First-principles data

Within r2SCAN+rVV10, a surface Ru atom (bonded to 6 Al and 4 Ru, and to O and C of the adsorbate; 0.1 Å above the adsorbate-free surface's top heavy atom; one of 4 alike) beside intact adsorbed Cr(CO)6 on bare (110) face of RuAl (coverage = 1.00/nm2) (remark: at best metastable, as a reacted form is lower) is found to have a shortest Ru–Al bond of 2.55 Å, a Ru-Al bond length (max) of 2.66 Å, a shortest Ru-Ru bond distance of 2.92 Å, a longest Ru–Ru bond length of 3.06 Å, a r(Ru_surf–O_ads) of 2.18 Å and a r(Ru_surf–C_ads) of 2.22 Å.